DFT results

- ScZrFe4 (F-43m, cubic): r2SCAN meta-GGA shear elastic modulus 81.0 GPa, tensile modulus 202 GPa, lateral contraction ratio ν 0.24, crystal density 6.76 g cm⁻³, bulk modulus under hydrostatic loading 131 GPa, universal anisotropic index 0.10
- Ga5Al2 (C2/c, monoclinic): r2SCAN meta-GGA mean atomic volume 17.9 Å³ per atom
- Bi2ZnO6 (P-31m): r2SCAN shifted to the HSE06 gap static index of refraction (electronic only) 2.40, high-frequency dielectric constant 5.77, optical constant n at 589 nm 2.46, double refraction at long wavelengths 0.042, optical birefringence at 589 nm 0.355, direct-transition absorption onset at α = 1 × 10⁴ cm⁻¹ 1.18 eV
- Cs4Mn3SnCl12 (Im-3m, cubic): r2SCAN+U+rVV10 mean atomic volume 28.1 Å³ per atom
- Zr2MnCoIr2Al2 (P-4m2, tetragonal): r2SCAN meta-GGA mean Bader basin volume V_Bader of Zr 12.5 Å^3, mean Bader basin volume V_Bader of Mn 14.1 Å^3, mean Bader basin volume V_Bader of Co 14.8 Å^3, mean Bader basin volume V_Bader of Ir 27.4 Å^3, mean Bader basin volume V_Bader of Al 8.0 Å^3
- Sr2NbWN5 (Cmc21): r2SCAN meta-GGA mean atomic volume 15.1 Å³ per atom
- TlCdScF6 (Imma, orthorhombic): r2SCAN meta-GGA electron DOS effective mass 2.3 m_0, conduction-band effective DOS at room temperature 8.9e+19 cm⁻³, energy difference between the first and second conduction bands 0.57 eV, m_h* 9.4 m_0, hole density-of-states effective mass 9.3 m_0, valence-band effective DOS at room temperature 7.2e+20 cm⁻³
- Au2SbAs (R-3m, rhombohedral): r2SCAN meta-GGA shear elastic modulus 24.9 GPa, tensile modulus 69.1 GPa, lateral contraction ratio ν 0.39, crystal density 11.5 g cm⁻³, bulk modulus under hydrostatic loading 102 GPa, universal anisotropic index 7.5